ZrNbWN5 in Pmmn was studied in DFT-r2SCAN, where its net magnetic moment μ equals 0.00 μ_B/atom.
Within DFT-r2SCAN, the (10-10) surface of Ni12Ga7GeAs4 in P-6m2 (no spin) is found to have a surface energy σ of 1.26 J m⁻².
Within r2SCAN+rVV10, Zn2Nb2Se5 in C2/m, no. 12 is found to have a ρ_calc of 6.23 g/cm^3, a formation energy ΔEcp relative to the most competing phases of 203 meV atom⁻¹, a cohesive energy (E_coh) of 4.13 eV/atom and a D(EF) of 0.27 per eV per atom.
InAlSe2S in Cc, no. 9 was studied in r2SCAN+rVV10, where its net magnetic moment μ equals 0.00 μ_B/atom.